Simulation summary

[HSE06] Ga3AlO6 (Cmc21): formation energy = -2.19 eV atom⁻¹
[PBEsol] MnFe3PtNi (Pmm2, orthorhombic), at 5 GPa (remark: doubtful): calculated energy band gap = 0.00 eV
[LDA] TaRuCo2 (P4/mmm, tetragonal), ε_[100] = +2.4%, uniaxial: V/N = 12.3 Å^3/atom
[PBEsol] TaRuCoCu (Pmmm): a = 3.517 Å, b lattice parameter = 3.833 Å, lattice constant c = 3.835 Å, density ρ = 12.99 g cm⁻³, mean NN distance = 2.601 Å